Simulation summary

Compound & Symmetry & Case & Functional & Remark & Result \\
\hline
third intermediate in the aqueous cleavage of the Si-O bond of Si(OH)3-OH by HF with H3PO4 & - & 3 further explicit waters, etchant at 1 mol/L, its parts already together, associative path; at this point: adduct & B3LYP-D4/C-PCM & - & silicon–oxygen separation along the bond to the leaving group 1.872 Å; Si-F bond length (entering group) 1.694 Å; angle between the newly bound group and the leaving group at the reaction center 179 deg \\
amorphous SiO$_2$ with a free OH density of 1.4 nm⁻² & - & etch step (*O)Si(OH)3 + H2O(g) + H2O(g) → *OH + H2O(g) + Si(OH)4(g) (H2O breaking the last Si-O back bond, with a second H2O as the proton's relay; once the site has reacted with 2 H2O), at the Si that starts bonded to O at 1.62, O at 1.62, O at 1.63 and O at 1.64 Å, whose 1.64 Å bond breaks, 1.45 nm² cell & HSE06-D3(BJ)//r²SCAN+rVV10 & not checked against measurements; one patch of a glass that a learned potential made; one site of one small amorphous model; the surface is metastable, as it has a lower form & simultaneous adsorption energy of both reactant molecules (below zero when bound) -1.16 eV; E$_{rxn}$ (non-interacting products minus non-interacting reactants) 0.93 eV; reaction energy from separated reactants to adsorbed products -0.79 eV; energy required to desorb both gaseous products 1.72 eV \\
bare θ-TaN(0001), ending in Ta & - & Cl atom (bonded to 3 Ta of the surface) of reacted SiMe3Cl (split into C2H6Si (on Ta), CH3 (on Ta) and Cl (on Ta)), coverage 1.12 per nm² & PBEsol ΔSCF on r²SCAN+rVV10 geometries & its lab check passed, but had no case like this; the surface is metastable, as it has a lower form; other products may be lower & Cl 2p3/2 core-level binding energy relative to E$_F$ (calibrated against one experimental peak) 199.83 eV \\
V_As near the interface of coherently strained In$_{0.5}$Al$_{0.5}$As on In$_{0.5}$Ga$_{0.5}$As(001) & - & 6.6 Å into the In0.5Ga0.5As from interface 1, at a site bonded to 2 Ga + 2 In & r²SCAN & one site in one model; one charge is only metastable; not converged with the cell's size; the same calculation in HSE06 missed its lab check & ε(+1/-1) − E$_{VBM}$, In$_{0.5}$Ga$_{0.5}$As 0.48 eV; ε(0/-1) − E$_{VBM}$, In$_{0.5}$Ga$_{0.5}$As 0.46 eV; ε(-1/-2) − E$_{VBM}$, In$_{0.5}$Ga$_{0.5}$As 0.87 eV \\
amorphous-phase WO$_3$ & - & reaction W-O + H2S → W-SH + H-O of one molecule with one W-O bond, at one 1.94 Å bond picked for a low transition state, with the attacked W bonded to 5 O, and the leaving O to 2 W at an angle of 105° to the bond & rev-vdW-DF2 on r²SCAN+rVV10 geometries & barely checked against measurements; a learned potential made the glass; other bonds change too; its cells are open ones, with large voids; probably about 0.2 eV too low, to judge by coupled cluster on molecules; the search is unsure in glasses with a metal; the attacked bond doesn't fully break; counted from a lower form of the glass & E$_{TS}$ (vs. free gas + empty glass) -0.19 eV \\
1T-HfS2 & P-3m1 & Be on Hf's site & r²SCAN+rVV10 & - & d$_{NN}$(Be–S) at q = 0 2.09 Å; distance of the Be atom from the lattice site, charge 0 0.95 Å; d$_{NN}$(Be–S) at q = -2 2.05 Å; distance of the Be atom from the lattice site, charge -2 1.13 Å \\
the reaction CH3CH2OH* → CH3CHOH* + H* on Ir(111) precovered with 1.9 hfac per nm² & - & 1.61 nm² cell, hfac: hexafluoroacetylacetonate & rev-vdW-DF2 & this method missed its lab check on clean surfaces' barriers; the barrier may be too high, as the path starts above the reactants' lowest state; any barrier to entering the layer is left out & saddle-point energy with respect to the gaseous reactant -0.07 eV \\
bare Ru(0001) & - & gain peak (mostly the bend of CH bonded to two C, Pt and Ru; the lower in wavenumber of 2 such) in the infrared difference spectrum (after less before, reacting groups only, field normal to the surface, 20 cm-1 line width) of the step Pt(MeCp)Me3 → C9H15Pt* + H* (Pt(MeCp)Me3 dissociates at a C-H bond of the ring's methyl), 1.0 nm² cell & r²SCAN+rVV10 & such values missed their lab check in r2SCAN+rVV10; the product may have lower forms & harmonic frequency ω 1316 cm^-1 \\
antipolar orthorhombic (Pbca) HfO2 with Sr on 3.12% of the cation sites and Nb on 6.25% of the cation sites & - & stress-free, one quasi-random Hf29Nb2SrO64 cell & r²SCAN+rVV10 & not checked against measurements & energy above the polar orthorhombic phase (Pca2_1) -20.1 meV per formula unit \\
a Si vacancy near the interface of SiO2 on 4H-SiC(1-100) & - & 2.8 Å into the 4H-SiC from interface 1, at a site bonded to 4 C & HISS & one site in one model; shallow levels aren't counted; the defect moves or rebonds away from this site & equilibrium defect charge at E$_F$ − E$_V$ = 0, referenced to the 4H-SiC valence band 2 e; thermodynamically stable charge state with the Fermi level at the 4H-SiC CBM -3 e \\
amorphous In-Ga-Zn-O (In:Ga:Zn = 1:4:1) & - & O atom (bonded to 3 In and 1 Ga; 3.34 Å from the defect) at an O vacancy holding two H (charge +2; as one H on metal and a hydroxyl; the missing O was bonded to 2 Ga and 1 Zn; nearest metals Ga at 1.8 Å, Ga at 1.9 Å, Zn at 2.6 Å, Ga at 2.9 Å and Ga at 3.7 Å) & LAK on r²SCAN geometries & such values missed their lab check; a learned potential made the glass & electric quadrupole coupling constant C_Q of the O-17 nucleus -2.39 MHz \\
InAs (110) surface, otherwise clean & - & reaction CH3* + H* → CH4(g) (recombinative desorption) at two bonded surface atoms (In-CH3 and As-H), 1.57 nm² cell & HSE06-D3(BJ)//r²SCAN+rVV10 & r2SCAN+rVV10 missed its lab check on barriers & E$_a$ 1.60 eV; reverse reaction barrier relative to the adsorbed product state 2.21 eV \\